compound  space group  case  method  Seebeck coefficient with 10¹⁸ electrons per cm³ at 300 K from the bands alone [μV/K]  Seebeck coefficient with 10¹⁸ holes per cm³ at 300 K from the bands alone [μV/K]
cadmium diarsenide  I4122  temperature: 300, doping: 18  a constant relaxation time in r2SCAN with spin-orbit coupling  -353  496
platinous iodide  P21/c  temperature: 300, doping: 18  a constant relaxation time in r2SCAN  -476  589
SbAsTe3  P3m1  temperature: 300, doping: 18  a constant relaxation time in r2SCAN  -455  491